W$_2$CaBaS$_8$ [I-4] was studied in HSE (remark: doubtful: it includes the strain energy of another functional's geometry), where its energy of mixing ΔE$_{mix}$ (reference states: BaWS$_4$ and CaWS$_4$, both in space group I41/a) equals 13.21 meV atom⁻¹.